Computed values

Crystal & System & Method & Remark & Result \\
\hline
free-standing (101) slab of tetragonal (P42/nmc) Hf$_{0.5}$Zr$_{0.5}$O$_{2}$ with 5 cation layers & indexed on a 3.6 × 3.6 × 5.2 Å cell, Hf and Zr in alternate planes, with 4 × (O replaced by NH) on each face per 45 Å² cell & one-shot HSE06 on r2SCAN+rVV10 orbitals and geometries & not checked against measurements; the bare film is only metastable & energy change from the bare film (per O replaced by NH, taking up NH3 and giving off H2O, negative if favorable) 0.970 eV \\
free-standing HfO$_{2}$ slab (parent phase: polar orthorhombic Pca21, orientation: (001), cation layers: 2) & polar axis c, with 2 H2O taken up on each face per 26 Å² cell & r2SCAN on r2SCAN+rVV10 geometries & the same calculation in r2SCAN+rVV10 missed its lab check; includes the effect of the field from its faces' net charge; it may have no barrier to the lower form; rough, as the bare film leaves this phase; only metastable & energy change from the bare film (per H2O taken up, negative if favorable) -1.248 eV \\
free-standing ZrO$_{2}$ slab (parent phase: polar orthorhombic Pca21, orientation: (001), cation layers: 8) & polar axis c, with 1 × (OH⁻ added on the positive face and H⁺ added on the negative face) per 27 Å² cell & r2SCAN+rVV10 & not checked against measurements; rough, as the bare film leaves this phase & energy change from the bare film (per pair of charges put on the faces, taking up H2O, negative if favorable) -0.914 eV \\